r2SCAN meta-GGA predicts that Mg3(BO3)2 (Pnnm) has a mean Mg Bader volume of 4.7 Å³, a mean B Bader volume of 1.4 Å³ and a mean O Bader volume of 14.2 Å³.
r2SCAN+rVV10 predicts that AlHS (Pnnm) has an electron effective mass along c of 0.31 m0, a conduction-band effective mass along a of 0.69 m0 and an electron mass parallel to the b-axis of 0.85 m0.
r2SCAN meta-GGA gives the V-W compound VW (P21/m) a plasma energy of 6.72 eV, a root mean square (RMS) electron velocity on the Fermi surface of 5.25 ×10⁵ m/s, an interconnect figure of merit ρλ of 6.54 ×10⁻¹⁶ Ω m², a lowest plasma frequency ωp of 6.26 eV, a maximum plasma energy ħω_p of 7.29 eV and a ρλ along the most favorable axis of 5.60 ×10⁻¹⁶ Ω m².
r2SCAN+rVV10 predicts that BaSb2Te4 (Fdd2) has a conduction-band effective mass along a of 0.44 m0, an electron mass parallel to the b-axis of 0.99 m0 and an electron effective mass along c of 1.3 m0.
r2SCAN meta-GGA predicts that MnFeB2 (Pmc21) has a smallest boron–boron separation d_min of 1.78 Å, a shortest Fe–B bond length of 2.16 Å and a shortest Mn–B bond length of 2.17 Å.
r2SCAN+U predicts that CoAlF6 (P-1) has a bulk modulus divided by modulus of rigidity of 0.86, a longitudinal sound velocity of 5.40 km s⁻¹, a S-wave velocity VS of 3.65 km s⁻¹, an average elastic wave velocity vm of 3.98 km s⁻¹, a Debye characteristic temperature of 530 K and an amorphous limit of the lattice thermal conductivity of 1.4 W m-1 K-1.
r2SCAN+rVV10 gives SrAgPaS4 (strontium silver protactinium sulfide) (Imma) a hole mass along the a-axis of 0.79 m0, a mh* along b of 0.93 m0 and a mh* along c of 3.1 m0.
r2SCAN meta-GGA gives the Y-Sc-Ni compound YSc2Ni (Cmcm) a volume dependence of the magnetic moment, ∂ln m/∂ln V of -0.13 and a hydrostatic bulk modulus of 58.8 GPa.
r2SCAN meta-GGA predicts that La2AgC2 (lanthanum silver carbide) (C2/c) has a 5d orbital population per La atom (occupied states) of 2.0, a centre of gravity of the occupied La 5d states with respect to the Fermi energy of -2.51 eV, a 4f orbital population per La atom (occupied states) of 0.2, a centre of gravity of the occupied La 4f states with respect to the Fermi energy of -2.33 eV, a 4d orbital population per Ag atom (occupied states) of 9.8 and a centre of gravity of the occupied Ag 4d states with respect to the Fermi energy of -4.91 eV.
r2SCAN meta-GGA gives Ti2Ta2C3 (titanium tantalum carbide) (C2/m) a single-crystal elastic constant C46 of -18.7 GPa.
r2SCAN meta-GGA predicts that FeCo4Ni7 (P-1) has a volume dependence of the magnetic moment, ∂ln m/∂ln V of 0.49 and a hydrostatic bulk modulus of 215 GPa.
r2SCAN meta-GGA gives the Ta-Nb-Sn compound TaNb12Sn3 (Pmmm) a mean Ta Bader volume of 19.7 Å³, a mean Nb Bader volume of 17.4 Å³ and a mean Sn Bader volume of 22.6 Å³.
r2SCAN meta-GGA gives the La-In-Al compound La15In4Al (P4/mmm) a volume dependence of the magnetic moment, ∂ln m/∂ln V of 14.9 and a hydrostatic bulk modulus of 35.4 GPa.
r2SCAN+rVV10 gives C36H30Br2MnO2P2 (P1) a 3p orbital population per P atom (occupied states) of 1.8, an occupied P 3p band centre relative to the VBM of -6.29 eV, a 2p orbital population per O atom (occupied states) of 5.0, an occupied O 2p band centre relative to the VBM of -4.17 eV, a 4p orbital population per Br atom (occupied states) of 5.7 and an occupied Br 4p band centre relative to the VBM of -1.47 eV.
r2SCAN meta-GGA predicts that the Sr-Pd-Al compound SrPd2Al5 (Immm) has an electronic density of states at the Fermi level N(EF) of 0.29 per eV per atom.
r2SCAN+rVV10 gives Cs4CaCd3Br12 (cesium calcium cadmium bromide) (Im-3m) an average electron effective mass of 0.29 m0.